Calculations on bis(cyclopentadienyl)dihydridomolybdenum adsorbed on a full inhibitor layer of butanethiol (bound by BuSH → C4H9S* + ½ H2; 5.9 per nm²), less one molecule per cell, on bare molybdenum(110) (in-plane cell area 1.54 nm²) with transition-state theory on optB88-vdW//r2SCAN+rVV10 (remark: not checked against measurements; with estimated vibrations) yield a log10 of the first-order rate constant for molecular desorption in s⁻¹ at 150 °C of 9.8, a log10 of the first-order rate constant for molecular desorption in s⁻¹ at 250 °C of 11.2 and a log10 of the first-order rate constant for molecular desorption in s⁻¹ at 350 °C of 12.1. Calculations on tricarbonyl(2,3-dimethylbutadiene)ruthenium adsorbed on a full inhibitor layer of butanal (bound by butanal → C4H7O* + ½ H2; 5.6 per nm²), less one molecule per cell, on clean (100) surface of TiN (in-plane cell area 1.78 nm²) with transition-state theory on r2SCAN+rVV10 (remark: not checked against measurements; its electronic state is in doubt; with estimated vibrations) yield a log10 of the first-order rate constant for molecular desorption in s⁻¹ at 150 °C of 12.3. With transition-state theory on optB88-vdW//r2SCAN+rVV10, we obtain for (dimethylamino)trimethylsilane adsorbed on alpha-cristobalite SiO₂(101) with a surface Cl concentration of 4.9 atoms nm⁻² (in-plane cell area 1.63 nm²) (remark: not checked against measurements) a log10 of the first-order rate constant for molecular desorption in s⁻¹ at 150 °C of 10.9, a log10 of the first-order rate constant for molecular desorption in s⁻¹ at 250 °C of 12.0 and a log10 of the first-order rate constant for molecular desorption in s⁻¹ at 350 °C of 12.7. With transition-state theory on optB88-vdW//r2SCAN+rVV10, we obtain for tetrakis(ethylmethylamido)hafnium adsorbed on a full inhibitor layer of butylphosphonic acid (bound by BuPO3H2 → PC4H10O3* + ½ H2; 5.7 per nm²), less one molecule per cell, on bare ruthenium(0001) (in-plane cell area 1.57 nm²) (remark: not checked against measurements; the reference layer relaxed to a lower form; with estimated vibrations) a log10 of the first-order rate constant for molecular desorption in s⁻¹ at 150 °C of 10.5 and a log10 of the first-order rate constant for molecular desorption in s⁻¹ at 250 °C of 12.4.